First-principles data

## Sc3Se2S(100) slab in Immm, 3.7 Å slab
r2SCAN meta-GGA results
mean NN distance: 2.509 Å
geometric slab thickness excluding atomic radii: 3.034 Å
smallest interatomic separation: 2.418 Å

## PbRhZrLi in F-43m, neutral zirconium vacancy, 32-atom supercell, referenced to the pure elements
r2SCAN+rVV10 results
remark: doubtful: it includes the strain energy of another functional's geometry
E_form: 2.06 eV

## TiZrGeSi3 in C222_1, neutral zirconium-on-silicon antisite defect (14-fold site), 36-atom supercell, referenced to the pure elements
DFT-LDA results
remark: doubtful: it includes the strain energy of another functional's geometry
E_form: 0.65 eV

## SnNb in Cmcm
PET-OMat-S (machine-learned potential) results
enthalpy of formation: -0.08 eV/atom

## Ag3Au2Pd2(110) slab in C2/m, 3.7 Å slab
r2SCAN+SOC results
workfunction: 4.65 eV

## InPdTi(10-10) slab in P6_3/mmc, 8.0 Å slab
r2SCAN+D3(BJ) results
remark: doubtful
DOS within ~0.2 eV of EF: 1.055 states/eV per atom

## Al3Cu3Ir2(11-20) slab in P3m1, 10.4 Å slab
r2SCAN+SOC results
DOS within ~0.2 eV of EF: 0.414 states/eV per atom

## Ru2Ta(001) slab in I4_1/amd, 12.0 Å slab
HSE06 hybrid DFT results
remark: doubtful: it includes the strain energy of another functional's geometry
surface formation energy: 2.83 J m⁻²

## CsRbI2Cl12 in R-3m
SCAN results
remark: doubtful
average electron effective mass: 0.71 m_e

## RhTaZr2 in P4/mmm, neutral rhodium-on-zirconium antisite defect, 32-atom supercell, referenced to the pure elements
GGA-PBEsol results
E_form: 0.04 eV

## SnCdPb3Te5(010) slab in Cm, 9.0 Å slab
GGA-PBEsol results
ionisation energy: 4.79 eV

## InCuAuHf, slab model of the (110) surface, thickness ~9 Å, Ag replacing the outermost Cu atoms
GGA-PBEsol results
mean NN distance: 2.772 Å
thickness excluding van der Waals radii: 7.791 Å
nearest-neighbour distance from a substitution site to the rest of the slab: 2.852 Å